Simulation summary

orthorhombic Cs2HfNa2Te4 (C222, orthorhombic) was studied in PBE0, where its calculated E_g equals 3.57 eV. hexagonal AgLuO2 (P6_3/mmc, hexagonal) was studied in HSE06, where its calculated E_g equals 3.59 eV. rhombohedral BiS3Sc (R3c, rhombohedral) (+2% biaxial strain in the (0001) plane) was studied in B3LYP, where its calculated E_g equals 2.94 eV. monoclinic HfO5PbSi (C2/c, monoclinic) was studied in M11, where its calculated E_g equals 9.96 eV. orthorhombic titanium dichloride (Fmm2, orthorhombic) was studied in LDA, where its calculated E_g equals 0.77 eV. Within GW (G0W0@r2SCAN), triclinic C8H26Al2N4 (P-1, triclinic) is found to have a calculated E_g of 6.20 eV. Within HSE06, tetragonal CaCuFeGe2 (I-4m2, tetragonal) (+2.4% biaxial strain in the (001) plane) (remark: not the ground state) is found to have a calculated E_g of 0.00 eV. Within r2SCAN50, trigonal MnNa2O8P2Pb (P-3m1, trigonal) is found to have a calculated E_g of 8.90 eV. monoclinic CdCu4S8Sn2Zn (C2, monoclinic) (+2% biaxial strain in the (001) plane, other dimensions held) was studied in HSEsol, where its calculated E_g equals 1.19 eV. Within r2SCANh, rhombohedral B6CaO12Sr2 (R-3, rhombohedral) (on the lattice of Ba2CaB6O12) is found to have a calculated E_g of 6.33 eV. CsMnC3N3 (Fm-3m) (-0.75% uniaxial strain along [111]) was studied in OFR2, where its calculated E_g equals 0.00 eV. rhombohedral CdCsO6P3 (R3, rhombohedral) was studied in HSE06@PBE, where its calculated E_g equals 4.51 eV.